First-principles data

| Compound | Functional | Remark | Result |
|---|---|---|---|
| Al(CH3CH(CH2)CH3)2Cp adsorbed on Al-terminated D023-ZrAl3(110) | rev-vdW-DF2 | some starts fell apart, so it may be short-lived | change in zero-point energy upon adsorption -0.03 eV; Bader charge on the adsorbate (net) -0.83 e; adsorption-induced work function shift Δφ for a surface area of 2.45 nm² per adsorbate -0.22 eV; largest harmonic frequency of the adsorbed species 3149 cm^-1 |
| cyclo[CH2CH2CHCHCHCHCHCH] adsorbed on Al/Cu-terminated η2-CuAl(001) (axes b < c < a) | rev-vdW-DF2 | - | change in zero-point energy upon adsorption 0 eV; Bader charge on the adsorbate (net) -1.44 e; adsorption-induced work function shift Δφ for a surface area of 1.23 nm² per adsorbate -0.24 eV; largest harmonic frequency of the adsorbed species 3041 cm^-1 |